{"formula": "CoPdNi₄", "sg": "#216", "xc": "DFT (r2SCAN)", "remark": "without LO-TO splitting", "highest zone-center phonon [cm-1]": 418}
{"formula": "Pb5C4Ge", "sg": "I-4m2", "xc": "PET-OMat-S (machine-learned potential)", "remark": "without LO-TO splitting", "highest zone-center phonon [cm-1]": 490}
{"formula": "NaO3", "sg": "P21", "case": "+1% uniaxial strain along [001], other dimensions held", "xc": "PET-OMat-S (machine-learned potential)", "remark": "without LO-TO splitting", "highest zone-center phonon [cm-1]": 1051}
{"formula": "Sc₂N", "sg": "#166", "xc": "r²SCAN+D3(BJ)", "remark": "without LO-TO splitting", "highest zone-center phonon [cm-1]": 475}